Calculated properties

Calculations on a Nd(NH2SO3)3·2H2O(01-1) slab (space group P-1) (outermost layer O (out of HO), subsurface H, H (out of HO) and HSO) with r²SCAN+rVV10 (remark: 4f levels left out) yield an energy of filled surface states above the top of the valence band of 0.45 eV and a scalar surface stress ½ Tr f (positive if tensile) of 0.1 N/m.
Calculations on a Ca1 Mn1 O6 Te1(11-21) slab (space group P312) (outermost layer half a plane of O, subsurface half a plane of CaO2, half a plane of O and MnTe) with r²SCAN+U yield an energy of filled surface states above the top of the valence band of 1.22 eV, an empty surface state depth below EC of 0.50 eV and a scalar surface stress ½ Tr f (positive if tensile) of 0.7 N/m.
Calculations on an Al2 Mn1 Te4(101) slab (space group I-42m) (outermost layer Te, subsurface Al) with r²SCAN+rVV10 yield an energy of filled surface states above the top of the valence band of 0.17 eV and a scalar surface stress ½ Tr f (positive if tensile) of 0.1 N/m.
Calculations on a Ba5 Bi2 O10(010) slab (space group Cc) (outermost layer Ba2O2, subsurface O) with r2SCAN yield an energy of filled surface states above the top of the valence band of 0.15 eV, an empty surface state depth below EC of 0.64 eV and a scalar surface stress ½ Tr f (positive if tensile) of 0.2 N/m.
Calculations on a Ca1 O3 V1(001) slab (space group P-1) (outermost layer Ca, subsurface 3 O) with r²SCAN+U yield an energy of filled surface states above the top of the valence band of 0.18 eV and a scalar surface stress ½ Tr f (positive if tensile) of 0.3 N/m.
With r2SCAN, we obtain for the (100) surface of Pr(SO4)Cl (space group P21/c) (ending in half a plane of O over SO) (remark: 4f levels left out) an energy of filled surface states above the top of the valence band of 0.14 eV and a scalar surface stress ½ Tr f (positive if tensile) of 0.7 N/m.
Calculations on a Ba1 O6 Sr5(10-1) slab (space group C2/m) (outermost layer Ba1 O6 Sr5, subsurface Ba1 O6 Sr5) with r2SCAN yield an energy of filled surface states above the top of the valence band of 0.16 eV, an empty surface state depth below EC of 0.37 eV and a scalar surface stress ½ Tr f (positive if tensile) of 1.7 N/m.
With r2SCAN, we obtain for the (10-12) surface of ZnSbAsO6 (space group P-31c) (ending in 2 O over O) an energy of filled surface states above the top of the valence band of 0.61 eV and a scalar surface stress ½ Tr f (positive if tensile) of -0.2 N/m.